Simulation summary

According to r2SCAN, ordered MoReS3.5Se0.5 (P3m1, No. 156) has a DOS within ~0.4 eV of EF of 0.388 states/eV per atom.
At the PBEsol level, ZrCu (Pm-3m, No. 221) (remark: doubtful) shows a net magnetic moment μ of 0.11 μ_B/atom.
At the PBE level, Ga2NP (P3m1, No. 156) (P3m1 ordered phase, 50% dissimilar pairs) shows an energy relative to the P3m1 ordering with 25% unlike pairs of 18.36 meV per atom.
At the LDA level, PtWTi2Si4 (Pm, No. 6) (P = 4 GPa) shows a DOS within ~0.2 eV of EF of 0.436 states/eV per atom.
According to PBEsol, Cu5AgPt2 (Cmmm, No. 65) (-1.5% equibiaxial strain in (010)) has an E_strain of 3.322 meV per atom and a mean in-plane stress (negative in compression) of -2.529 GPa.
According to LAK, AsI3 (R-3) (-1% uniaxial strain along [1-100]) has a directional harmonic mean hole mass ⟨1/mh*⟩⁻¹ of 1.522 m_0.
According to r2SCAN, ScAlO3 (C2/m) (remark: doubtful: it includes the strain energy of another functional's geometry) has an E_form of -3.60 eV/atom.
According to WC, RhNaO2 (R-3m, No. 166) has a computed energy band gap of 0.00 eV.
At the PBEsol level, ordered Hg0.5Zn0.5Se0.5Te0.5 (P3m1, No. 156) shows an E_form of -0.28 eV/atom.
At the revPBE level, Co3Rh (Cmmm, No. 65) shows a computed energy band gap of 0.00 eV.
At the PBE level, ScCu2GaO4 (P-3m1) (remark: doubtful) shows a directional harmonic mean hole mass ⟨1/mh*⟩⁻¹ of 1.337 m_0.
At the optB88-vdW level, Ag3Sn (Pm-3m) (remark: doubtful: it includes the strain energy of another functional's geometry) shows an E_form of 0.02 eV/atom. As measured, Ag3Sn (ε, Pmmn) has a formation enthalpy of -16.7 kJ/mol (298 K, nominal composition Ag0.744Sn0.256, tin solution calorimetry).
According to PET-OMat-S (machine-learned potential), HfRuVN3 (I4mm) (remark: without LO-TO splitting) has a highest phonon wavenumber at q = 0 (without LO–TO splitting) of 673 cm⁻¹.
At the PBE level, BiLiTl2Cl6 (P4/mmm, No. 123) shows an electron band mass of 0.20 m_0.
At the PBE level, VTiHf3N5 (Imm2, No. 44) (uniaxial strain ∥ [010]: -1%) (remark: doubtful) shows an a-axis length of 3.137 Å, a lattice constant b of 4.380 Å, a unit cell dimension c of 15.64 Å, a density of 10.88 g/cm³, a nearest-neighbor distance averaged over all atoms of 2.188 Å and a smallest first-neighbour distance of hafnium of 2.184 Å.
According to PBEsol+D3(BJ), ordered MgS0.5Se0.5 (R-3m, No. 166) (-1.2% equibiaxial strain in (11-20)) has a volume of 18.1 Å³ per atom.
At the rSCAN level, ordered Ba0.5Ca0.5HfO3 (P4/mmm, No. 123) (P = 10 GPa) shows a computed energy band gap of 4.32 eV.
At the r2SCAN level, AlAgPtNi (F-43m, No. 216) shows an E_form of -0.32 eV/atom.
According to PBE, ZnCdO2 (Cm) (-2% biaxial strain in the (010) plane) has a longest center-to-vertex distance in the Zn coordination polyhedron of 2.042 Å and an out-of-plane strain normal to (010) of 2.510 %.
According to HSE06@PBE, a freestanding sheet of ReWNbS6 (strained +1.2% along both in-plane axes) has a computed energy band gap of 1.63 eV.
According to PET-OMat-S (machine-learned potential), GaInN2 (R-3m) (on the lattice of ScInN2) (remark: without LO-TO splitting) has a highest phonon wavenumber at q = 0 (without LO–TO splitting) of 474 cm⁻¹.
At the MACE-MPA-0 (machine-learned potential) level, SrGe6N8 (Imm2) shows a Hill-averaged shear modulus GH of 47.49 GPa, a Young's modulus (Voigt–Reuss–Hill average) of 119.5 GPa, a Hill-averaged Poisson ratio of 0.258, a polycrystalline P-wave velocity of 5.410 km/s, a S-wave velocity of the polycrystalline material of 3.088 km/s and a Debye temperature (elastic) of 422.6 K.
According to PET-OMat-S (machine-learned potential), Ga2InPAs2 (P3m1, No. 156) ([11-20] axis strained by +3%, remaining dimensions unchanged) has an E_strain of 6.768 meV per atom and a tension-positive uniaxial stress of 2.884 GPa.
According to PBE, CoPtNi4Cu2 (P3m1) (at 5 GPa) has a computed energy band gap of 0.00 eV.
According to LDA, Cd2Ge (Fm-3m, No. 225) has a volume of 22.0 Å³ per atom.
At the PBEsol level, Pb3RhLa (I4mm, No. 107) shows an E_form of -0.34 eV/atom.
At the PBEsol level, PbSi11 (Cm, No. 8) shows a computed energy band gap of 0.00 eV.
According to GLLB-SC, ordered Hf0.75Zr0.25O2 (Amm2, No. 38) (uniaxial strain ∥ [001]: -2%) (remark: doubtful: the result may have an error that comes from the set-up or the analysis) has a computed energy band gap of 7.41 eV.
According to PBE+D4, a freestanding sheet of GaAgSSe (lattice fixed to that of InGaSSe) has a DOS within ~0.2 eV of EF of 0.623 states/eV per atom.
According to PBE, ordered Hf0.5Ti0.5Si (P21/m, No. 11) ([100] axis strained by -2.4%, remaining dimensions unchanged) has a computed energy band gap of 0.00 eV.
At the RPBE level, Cr2BaAs2 (I4/mmm, No. 139) shows a volume of 22.9 Å³ per atom.
At the PBE+D4 level, ordered In0.25Ga0.75Te (P3m1, No. 156) shows a DOS within ~0.2 eV of EF of 0.021 states/eV per atom.